DFT results

Task: estimate the DFT (PBEsol) result for NiPd (P4/nmm, No. 129).
Answer: V/N 12.6 Å³/atom